When RhAsP (P21/c) (at 300 K) is calculated with r²SCAN, the median phonon MFP for thermal transport is 140 nm, the median phonon group velocity (heat-carrying modes) is 3.3 km/s and the median relaxation time of heat-carrying phonons is 36 ps.